amorphous InGaZnO₄ (a-InGaZnO₄), O atom (neighbours Ga at 1.84 Å (which has 5 O), Ga at 1.85 Å (4 O), Zn at 1.91 Å (4 O)), quenched structure 7, no defects
functional: r²SCAN
remark: not checked against measurements; a learned potential made the glass
initial-state O 1s core-level binding energy shift relative to the O average in the defect-free film: 0.47 eV

CO adsorbed on bare β-Mo2N(001), coverage 0.69 per nm², intact
functional: vdW-DF2
remark: the same calculation in r2SCAN+rVV10 missed its lab check; the surface is metastable, as it has a lower form
adsorption energy E_ads (negative = exothermic): -1.08 eV

the gas-phase dissociative electron attachment e⁻ + MoOCl(OEt) → MoCl(OEt) + O⁻
functional: B2GP-PLYP-D3(BJ)//ωB97X-D3(BJ)
remark: not checked against measurements
0 K thermochemical threshold energy: 5.58 eV

Si(111) with a full layer of H, one on each top Si atom, etch step (*Si)SiCl3 → *SiCl + SiCl2(g) (SiCl2 leaving; once the site has reacted with 2 HCl), surface area of 1.15 nm² per cell
functional: HSE06-D3(BJ)//r²SCAN+rVV10 with a ωB97M-V cluster correction
remark: not checked against measurements
ΔE_r for forming the adsorbed products, before they desorb: 1.26 eV

(bis(trimethylsilyl)amido)diethylindium adsorbed on bare Cu(111), coverage 0.67 per nm², intact
functional: r²SCAN+rVV10
adsorbate net charge from Bader analysis: -0.21 e
change in work function on adsorption (ΔΦ): -0.65 eV

amorphous SiO2 with 4.1 OH per nm², C atom (in C8H11O2Si; bonded to 2 C and Si) of the adsorbed product of the step O-H* + SiPh(OMe)3 → O-SiPh(OMe)2* + MeOH, coverage 0.69 per nm²
functional: r²SCAN ΔSCF on r²SCAN+rVV10 geometries
remark: not checked against measurements; one small patch, and a learned potential made the glass; the surface is metastable, as it has a lower form; the product may have lower forms
core-level C 1s binding-energy shift (relative to C bonded to 2 C and Si in gaseous SiPh(OMe)3): -0.04 eV
initial-state part of the C 1s shift (relative to C bonded to 2 C and Si in gaseous SiPh(OMe)3): 0.59 eV
final-state (screening) part of the C 1s shift (relative to C bonded to 2 C and Si in gaseous SiPh(OMe)3): -0.63 eV

zirconium disilicide (space group Cmcm), substitutional germanium on the silicon site (Ge_{Si}), Si 4c site with nearest-neighbor Si at 2.39 Å
functional: RPBE + defect scattering theory
remark: not checked against measurements
isotropic average of the dilute-limit defect resistivity per at.%: 0.304 μΩ cm per at.%

CH₃OH* dissociation to CH₃* + OH* on Mo₃Si(110)-Si
functional: rev-vdW-DF2
d(C–O) at the transition state for the bond being cleaved: 2.08 Å
imaginary frequency of the transition state (magnitude, rigid slab): 441 cm-1
total net Bader charge of the adsorbed species in the TS geometry: -0.48 e
zero-point energy correction to the forward activation energy: -0.13 eV

tetragonal PbTiO₃ with a 180° domain wall parallel to (110), with a and b clamped to SrTiO3
functional: PBEsol
remark: not checked against measurements
domain wall energy: 147.1 mJ/m²
energy barrier for domain-wall motion by one step, per unit area: 55.4 mJ/m²
ΔP across the domain wall: 179.2 μC/cm2

Ti₃AlC(001)/m-HfO₂(001)/Ti₃AlC(001) MIM structure, Al atom (bonded to 8 Ti at 2.79 to 3.01 Å and 1 Hf at 3.12 Å; in the electrode's outer plane) in a stack
functional: r²SCAN
remark: one small model of the interface; the stack's own moments are left out
Bader partial charge q of aluminum (ground state): -1.07 e

tetragonal (P42/nmc) Hf0.5Zr0.5O2 with Al on 6.25% of the cation sites and compensating vacancies on 1.56% of the O sites, clamped to the polar phase's (111) plane at -1% biaxial strain, in its own lowest orientation, one quasi-random Hf15Zr15Al2O63 cell
functional: HSE06 on r²SCAN+rVV10 geometries
remark: not checked against measurements; the tetragonal cell is distorted, and is tetragonal only on average
highest occupied energy level vs. that of the ferroelectric Pca2_1 film, aligned on the anions: -0.13 eV
conduction band minimum relative to that of the polar Pca21 film (aligned at the anions): 0.33 eV

4H-silicon carbide, magnesium–magnesium defect pair (Mg_{Si}–Mg_{Si}), 4H polytype, charge -1, C1 but nearly Cs symmetry, local vibrational mode: the 2nd highest of 3, mostly of atoms other than the defect's Mg, in a phonon gap
functional: RPBE at r²SCAN's lattice
remark: its lab check passed, but had no case like this; the ground state's spin is unsure
harmonic frequency ω: 671 cm-1